Calculations on an isolated pair of neutral Rb and Cd atoms (lowest electronic state found, classical scattering by the repulsive part of the potential, by centre-of-mass energy) with scalar-relativistic r²SCAN (remark: not checked against measurements) yield a MTCS at 100 eV of 5.02 Å², a MTCS at 300 eV of 3.13 Å², a MTCS at 1000 eV of 1.77 Å² and a MTCS at 3000 eV of 0.924 Å².
Calculations on the band of the Ge-Si stretch of SiH bonded to Ge and two Si (mixed with the motion of the slab's own bonds; one mode per cell) at the reacting site after the step SiH2* → SiH* + H* (bridging neighbouring atoms of two dimers in one row (Si and Ge)) on otherwise pristine 2×1-reconstructed silicon (001) surface (slab model with a cell area of 2.4 nm²) with r²SCAN+rVV10 (remark: not checked against measurements; this method's intensities are noisy on Si and Ge, and weak ones by twofold or more; the product may have lower forms; less sure, as it couples to atoms that were held) yield an infrared intensity I⊥ (per cell, field perpendicular to the surface plane) of 0.5 km/mol.
Calculations on the reaction cyclo[CH2CHCHCH2CHCHCHCH]* → cyclo[CH2CHCHCHCHCHCHCH]* + H* on Cu(111) with rev-vdW-DF2 (remark: not checked against measurements) yield an energy change of the surface reaction, each species adsorbed on its own of -0.16 eV.
With transition-state theory on HSE06-D3(BJ)//r²SCAN+rVV10, we obtain for the reaction [C5H9O2]* + MoO2Cl2 → Cl* + [C5H9O2]MoO2Cl at a full inhibitor layer of pivalic acid (bound by tBuCOOH + OH* → C5H9O2* + H2O; 2.8 per nm²) on amorphous SiO₂ with 4.1×10¹⁴ OH/cm² (A = 1.45 nm², P = 10 Pa) (remark: not checked against measurements; one patch of a glass that a learned potential made; the slab has a lower form; with estimated vibrations) a log10 of the net rate per site in s⁻¹ at 250 °C, ignoring competing reactions of -11.7, a log10 of the net rate per site in s⁻¹ at 400 °C, ignoring competing reactions of -9.2 and a log10 of the net rate per site in s⁻¹ at 550 °C, ignoring competing reactions of -7.6.
With DFT-r2SCAN, we obtain for O-site N (N_O) in α-aluminum oxide (charge +3, atom: Al with 5 O at 1.77 to 2.02 Å and 1 N at 2.09 Å, 2.1 Å from the defect) a ground-state partial charge on aluminum from Bader analysis of 2.49 e and an Al Bader charge variation ΔQ with respect to the perfect lattice of -0.02 e.
With one-shot HSE06 on r²SCAN+rVV10 orbitals and geometries, we obtain for a free-standing (100) slab of nonpolar orthorhombic (Pbcn) HfO₂ with 6 cation layers (Miller indices referred to a 4.9 × 5.7 × 5.2 Å cell, under +1.5% biaxial strain, clean surfaces) (remark: not checked against measurements; the k-mesh can miss a band edge) a mean ionization potential (IP) of the top and bottom surfaces of 8.55 eV, a χ (mean of both faces) of 2.76 eV and a computed electronic band gap (counting any surface states) of 5.79 eV.
Calculations on the step in which adsorbed SiH₄ and adsorbed Br react to give adsorbed SiH₃ and adsorbed HBr on Mo(110) with optB88-vdW//rev-vdW-DF2 (remark: not checked against measurements) yield an energy change of the surface reaction, each species adsorbed on its own of 2.20 eV.
With DFT-PBEsol, we obtain for rock salt AlN with Ge on 6.25% of the cation sites and compensating vacancies on 2.08% of the cation sites (stress-free, one quasi-random Al44Ge3N48 cell) (remark: not checked against measurements) an a-axis length of 4.054 Å.